Simulation summary

- c-BP, arsenic dopant on a boron site, charge +2: r2SCAN d(As–P) for the 4 closest P atoms 2.23 Å, harmonic arsenic–phosphorus stretch constant for the 4 closest phosphorus atoms 12.1 eV/Å²
- zinc-blende GaP [F-43m], As on Ga's site, neutral: HSE06 (remark: from a small supercell, whose images affect the defect strongly) d(As–P) for the 4 closest P atoms 2.49 Å